| Compound | System | Method | Remark | Result |
|---|---|---|---|---|
| MoO<sub>2</sub>(HCl)(NH) on Mo/N-terminated β-Mo<sub>2</sub>N(001) | - | r²SCAN+rVV10//rev-vdW-DF2 | the same calculation in rev-vdW-DF2 missed its lab check; some starts fell apart, so it may be short-lived | formation energy (against Mo(s), HCl(g), NH3(g), H2O(g) and H2(g)) -2.98 eV |
| adsorbed CH<sub>2</sub>C(CH<sub>2</sub>)O on Ir(111) | - | rev-vdW-DF2 | this method missed its lab check | formation energy (against CH4(g), H2O(g) and H2(g)) 2.14 eV |
| adsorbed CH<sub>3</sub>CH(C)OH on Co(0001) | - | RPBE//rev-vdW-DF2 | the same calculation in rev-vdW-DF2 missed its lab check | formation energy (against CH4(g), H2O(g) and H2(g)) 3.93 eV |
| MoHCp(CO) adsorbed on Mo(110) | - | r²SCAN+rVV10//rev-vdW-DF2 | the same calculation in rev-vdW-DF2 missed its lab check | formation energy (against Mo(s), CH4(g), H2O(g) and H2(g)) 4.65 eV |
| adsorbed CH<sub>3</sub>C(CH<sub>3</sub>)OH on Ru(0001) | - | optB88-vdW//rev-vdW-DF2 | the same calculation in rev-vdW-DF2 missed its lab check | formation energy (against CH4(g), H2O(g) and H2(g)) 1.68 eV |
| atomic Ni adsorbed on Al/Ni-terminated NiAl(110) precovered with 12.8 Al per nm² | 0.94 nm² cell | RPBE//rev-vdW-DF2 | the same calculation in rev-vdW-DF2 missed its lab check on clean surfaces | formation energy (against Ni(s)) -1.25 eV; change in adsorption energy from the clean surface (positive if weaker) -2.12 eV |
| holes self-trapped as a peroxide in the +2 charge state in amorphous indium gallium oxide (In:Ga atomic ratio 1:5) | on atoms within a few Å of an O site at the top of the valence band, originally bonded to Ga at 1.81 Å, Ga at 1.98 Å, In at 2.07 Å, Fermi level at the conduction band minimum, against the perfect film | HISS | a learned potential made the glass; not checked against measurements, and a related check on crystals missed; one site in one model | formation energy (charge +2) 5.53 eV |
| O-site N in amorphous In-Zn mixed oxide ([In]:[Zn] = 1:1) | at an O site originally bonded to Zn at 1.93 Å, Zn at 1.95 Å, In at 2.05 Å, Zn at 2.18 Å, Fermi level at the conduction band minimum, against ½N2 and ½O2 | r²SCAN | a learned potential made the glass; not checked against measurements, and a related check on crystals missed; a single hole may be bound too weakly; one site in one model | formation energy (charge 0) 4.63 eV |
| CCCHCCO adsorbed on Cu(111) | - | rev-vdW-DF2 | this method missed its lab check | formation energy (against CH4(g), H2O(g) and H2(g)) 9.30 eV |
| CH<sub>2</sub>N(CH<sub>2</sub>)CHC adsorption on Ni-terminated δ-Ni<sub>2</sub>Si(100), axes ordered b < a < c | - | rev-vdW-DF2 | this method missed its lab check | formation energy (against CH4(g), NH3(g) and H2(g)) 5.51 eV |
| Cl on O's site in amorphous In-Ga-Zn oxide (In:Ga:Zn = 1:1:2) | at an O site originally bonded to Zn at 1.94 Å, Zn at 2.00 Å, In at 2.12 Å, Ga at 2.14 Å, Fermi level at the conduction band minimum, against ½Cl2 and ½O2 | HSE06 (relaxed in HSE06) | a learned potential made the glass; not checked against measurements; one site in one model | formation energy (charge +1) 2.09 eV |
| Sc(acac) adsorbed on Al/Sc-terminated Al3Sc(111) | acac: acetylacetonate | RPBE//rev-vdW-DF2 | the same calculation in rev-vdW-DF2 missed its lab check | formation energy (against Sc(s), CH4(g), H2O(g) and H2(g)) 3.52 eV |